orthorhombic tungsten mononitride [Pnma]
functional: HSE03
computed band gap: 0.00 eV

monoclinic SnReTe4 [P2/m]
functional: rev-vdW-DF2
density of states within about 0.2 eV of the Fermi level: 0.505 states/eV per atom